DFT results

According to PBEsol + transition-state theory with r²SCAN vibrations, tetragonal WSi2 (space group I4/mmm, no. 139) (at stoichiometry) (remark: the same calculation in r2SCAN missed its lab check on diffusion in compounds; a lower path may exist; may not be converged with the cell's size) has an E_a of W net-transport diffusivity (not tracer) at 300 °C, ∥ c of 8.31 eV, a log10 of the mass-transport (non-tracer) diffusion coefficient of W along the c axis in cm²/s at 100 °C of -110.2, a log10 of the mass-transport (non-tracer) diffusion coefficient of W along the c axis in cm²/s at 300 °C of -71.0 and a log10 of the mass-transport (non-tracer) diffusion coefficient of W along the c axis in cm²/s at 400 °C of -60.2.